formula; space group; method; result
AuCuInRh; Pmmm; r2SCAN; "PDOS(EF) of rhodium 4d orbitals per eV per atom of Rh 0.35; PDOS(EF) of copper 3d orbitals per eV per atom of Cu 0.055; PDOS(EF) of gold 5d orbitals per eV per atom of Au 0.043; PDOS(EF) of indium 5s orbitals per eV per atom of In 0.059; PDOS(EF) of indium 5p orbitals per eV per atom of In 0.20"
TaV2Co5; I4/mmm; r2SCAN; "PDOS(EF) of tantalum 5d orbitals per eV per atom of Ta 0.94; PDOS(EF) of vanadium 3d orbitals per eV per atom of V 1.17; PDOS(EF) of cobalt 3d orbitals per eV per atom of Co 0.37"
Sc3Ir2Si4; Pnma; r2SCAN; "PDOS(EF) of scandium 3d orbitals per eV per atom of Sc 0.55; PDOS(EF) of iridium 5d orbitals per eV per atom of Ir 0.35; PDOS(EF) of silicon 3p orbitals per eV per atom of Si 0.18"
Au6BiPd5; Immm; r2SCAN; "PDOS(EF) of palladium 4d orbitals per eV per atom of Pd 0.28; PDOS(EF) of gold 5d orbitals per eV per atom of Au 0.10; PDOS(EF) of bismuth 6s orbitals per eV per atom of Bi 0.078; PDOS(EF) of bismuth 6p orbitals per eV per atom of Bi 0.45"
BiMg14Sb; P-6m2; r2SCAN; "PDOS(EF) of bismuth 6s orbitals per eV per atom of Bi 0.013; PDOS(EF) of bismuth 6p orbitals per eV per atom of Bi 0.27; PDOS(EF) of antimony 5s orbitals per eV per atom of Sb 0.013; PDOS(EF) of antimony 5p orbitals per eV per atom of Sb 0.22"
Mn4NbTa5; P4/mmm; r2SCAN; "PDOS(EF) of tantalum 5d orbitals per eV per atom of Ta 0.26; PDOS(EF) of niobium 4d orbitals per eV per atom of Nb 0.76; PDOS(EF) of manganese 3d orbitals per eV per atom of Mn 0.28"
CaPt2Y2; P4/mbm; r2SCAN; "PDOS(EF) of calcium 3d orbitals per eV per atom of Ca 0.57; PDOS(EF) of yttrium 4d orbitals per eV per atom of Y 0.95; PDOS(EF) of platinum 5d orbitals per eV per atom of Pt 0.16"
La2Rh4Ge3Sb; P-4m2; r2SCAN; PDOS(EF) of antimony 5p orbitals per eV per atom of Sb 0.23
AuBa5Ni; C2/c; r2SCAN; "PDOS(EF) of barium 5d orbitals per eV per atom of Ba 0.59; PDOS(EF) of nickel 3d orbitals per eV per atom of Ni 0.12; PDOS(EF) of gold 5d orbitals per eV per atom of Au 0.021"
AuNbPd2; Pmmn; r2SCAN; "PDOS(EF) of niobium 4d orbitals per eV per atom of Nb 1.43; PDOS(EF) of palladium 4d orbitals per eV per atom of Pd 0.27; PDOS(EF) of gold 5d orbitals per eV per atom of Au 0.11"
Cl12Cu3PuRb4; Fmmm; r2SCAN+U+rVV10; "PDOS(EF) of copper 3d orbitals per eV per atom of Cu 0.052; PDOS(EF) of plutonium 6d orbitals per eV per atom of Pu 0.001; PDOS(EF) of plutonium 5f orbitals per eV per atom of Pu 1.04; PDOS(EF) of chlorine 3p orbitals per eV per atom of Cl 0.021"
Ni2PrSn2; I4/mmm; r2SCAN; "PDOS(EF) of praseodymium 5d orbitals per eV per atom of Pr 0.88; PDOS(EF) of nickel 3d orbitals per eV per atom of Ni 0.78; PDOS(EF) of tin 5s orbitals per eV per atom of Sn 0.045; PDOS(EF) of tin 5p orbitals per eV per atom of Sn 0.35"
Y2Co3Ge5; Ibam; r2SCAN; "PDOS(EF) of yttrium 4d orbitals per eV per atom of Y 0.48; PDOS(EF) of cobalt 3d orbitals per eV per atom of Co 0.74; PDOS(EF) of germanium 4s orbitals per eV per atom of Ge 0.029; PDOS(EF) of germanium 4p orbitals per eV per atom of Ge 0.23"
CaRu2Sb3; Cmcm; r2SCAN; "PDOS(EF) of calcium 3d orbitals per eV per atom of Ca 0.24; PDOS(EF) of ruthenium 4d orbitals per eV per atom of Ru 0.72; PDOS(EF) of antimony 5s orbitals per eV per atom of Sb 0.023; PDOS(EF) of antimony 5p orbitals per eV per atom of Sb 0.32"
MgYZn; P-62m; r2SCAN; "PDOS(EF) of yttrium 4d orbitals per eV per atom of Y 1.38; PDOS(EF) of zinc 3d orbitals per eV per atom of Zn 0.010"
As4Hf2Ni2Pd2Ti; Pm; r2SCAN; "PDOS(EF) of hafnium 5d orbitals per eV per atom of Hf 0.15; PDOS(EF) of titanium 3d orbitals per eV per atom of Ti 0.31; PDOS(EF) of nickel 3d orbitals per eV per atom of Ni 0.12; PDOS(EF) of palladium 4d orbitals per eV per atom of Pd 0.064; PDOS(EF) of arsenic 4s orbitals per eV per atom of As 0.004; PDOS(EF) of arsenic 4p orbitals per eV per atom of As 0.058"
Co2Pd; Fd-3m; r2SCAN; "PDOS(EF) of cobalt 3d orbitals per eV per atom of Co 0.69; PDOS(EF) of palladium 4d orbitals per eV per atom of Pd 0.38"
Zn3Al4; P6/mmm; r2SCAN; "PDOS(EF) of zinc 3d orbitals per eV per atom of Zn 0.015; PDOS(EF) of aluminum 3p orbitals per eV per atom of Al 0.28"
Pd4Te; P-421c; r2SCAN; "PDOS(EF) of palladium 4d orbitals per eV per atom of Pd 0.33; PDOS(EF) of tellurium 5s orbitals per eV per atom of Te 0.033; PDOS(EF) of tellurium 5p orbitals per eV per atom of Te 0.36"
InSi2Te3Y6; C2/m; r2SCAN+rVV10; "PDOS(EF) of yttrium 4d orbitals per eV per atom of Y 0.37; PDOS(EF) of indium 5s orbitals per eV per atom of In 0.004; PDOS(EF) of indium 5p orbitals per eV per atom of In 0.90; PDOS(EF) of silicon 3p orbitals per eV per atom of Si 0.23; PDOS(EF) of tellurium 5s orbitals per eV per atom of Te 0.004; PDOS(EF) of tellurium 5p orbitals per eV per atom of Te 0.079"
CoGa5Sc3; P-62m; r2SCAN; "PDOS(EF) of scandium 3d orbitals per eV per atom of Sc 0.40; PDOS(EF) of cobalt 3d orbitals per eV per atom of Co 0.51; PDOS(EF) of gallium 4s orbitals per eV per atom of Ga 0.017; PDOS(EF) of gallium 4p orbitals per eV per atom of Ga 0.18"
As3GeTe3Y8; R-3m; r2SCAN+rVV10; "PDOS(EF) of yttrium 4d orbitals per eV per atom of Y 0.67; PDOS(EF) of germanium 4s orbitals per eV per atom of Ge 0.004; PDOS(EF) of germanium 4p orbitals per eV per atom of Ge 0.039; PDOS(EF) of arsenic 4s orbitals per eV per atom of As 0.003; PDOS(EF) of arsenic 4p orbitals per eV per atom of As 0.062; PDOS(EF) of tellurium 5s orbitals per eV per atom of Te 0.003"
GaLa2Sn; P21/m; r2SCAN; "PDOS(EF) of lanthanum 5d orbitals per eV per atom of La 0.64; PDOS(EF) of lanthanum 4f orbitals per eV per atom of La 0.047; PDOS(EF) of gallium 4s orbitals per eV per atom of Ga 0.008; PDOS(EF) of gallium 4p orbitals per eV per atom of Ga 0.17; PDOS(EF) of tin 5s orbitals per eV per atom of Sn 0.008; PDOS(EF) of tin 5p orbitals per eV per atom of Sn 0.10"
Cr3FeZr2; C2/m; r2SCAN; "PDOS(EF) of zirconium 4d orbitals per eV per atom of Zr 0.72; PDOS(EF) of chromium 3d orbitals per eV per atom of Cr 0.50; PDOS(EF) of iron 3d orbitals per eV per atom of Fe 0.47"